First-principles data

NaCaAg2Te4 [I4mm] / linear response in PBEsol / electron-phonon coupling strength: 0.36
NiGa [P6/mmm] / DFT (r2SCAN) / r2SCAN resistivity of a square wire of width 8 nm at 300 K: 6.5 μΩ·cm
Y3Pd4Cu4Sb4 [P-43m] / DFT (r2SCAN) / E_form: -0.68 eV atom⁻¹
RbLiF2 [I-42d] / DFT (r2SCAN) / hydrostatic piezoelectric strain constant: 0.0 pC/N / maximum shear-mode piezoelectric charge coefficient: 106.6 pC/N / highest piezoelectric coupling k² for thickness-shear vibration: 30.3 %
double perovskite Cs2NaSbCl6 [Fm-3m] / DFT (r2SCAN) / largest principal effective mass of holes: 2.694 m0 / VB1–VB2 splitting at the VBM: 1.48 eV / average effective mass of the heavier carrier: 2.69 m0
Y2GeBr2 [R-3m] / r²SCAN+D4 / minimum eigenvalue of the hole effective-mass tensor: 0.75 m0 / largest principal effective mass of holes: 25.33 m0 / VB1–VB2 splitting at the VBM: 0.00 eV / mean in-plane effective mass of electrons me*: 0.26 m0
LaNi2Sb2 [P4/nmm] / DFT (r2SCAN) / atomic volume: 20.2 Å³/atom
LuThNH3 [P3m1] / anisotropic Eliashberg theory in r²SCAN / Tc (anisotropic Eliashberg, r2SCAN): 25.0 K
ordered SnSe0.5S0.5 [Pmn21] / rev-vdW-DF2 / crystallographic density Dx: 5.57 g/cc / ΔE vs. competing phases: 6 meV/atom
ZrPtAl [Pnma] / DFT (r2SCAN) / solar absorption efficiency of a flat surface: 43 % / −Re(ε)/Im(ε) at a wavelength of 633 nm: 0.02 / R at 633 nm: 52 % / light transmittance τv of a layer of thickness 10 nm under daylight illumination: 29 %
SrGa8 [I4/mmm], wavelength: 800, thickness: 10 / DFT (PBEsol) / b* value: -1 / CIELAB chroma: 1 / solar absorption efficiency of a flat surface: 20 % / light transmittance τv of a layer of thickness 10 nm under daylight illumination: 10 % / width of the hyperbolic energy window: 0.00 eV / reflectance contrast between polarisations at 800 nm: 6 points
Cs2KBiCl6 [R-3] / r²SCAN+rVV10 / net magnetic moment μ: 0.00 μ_B/atom